Simulation summary

At the r²SCAN+U level, monoclinic Ni6O7 (#12) shows a cell volume per atom of 9.6 Å^3/atom.